Formula & System & Method & Remark & Surface stress along the 7.55 Å cell edge (tensile positive) [N/m] & in-plane surface stress normal to the 7.55 Å lattice vector (positive = tensile) [N/m] & Magnitude of the shear component of the surface stress along the 7.55 Å axis [N/m] \\
\hline
freestanding anatase-phase (I41/amd) TiO$_{2}$ nanosheet with (101) faces and 4 cation layers & 4 adsorbed H$_{2}$O per face in a 2×1 cell (39 Å²) & r2SCAN+rVV10 & not checked against measurements & 0.53 & 0.36 & 0.09 \\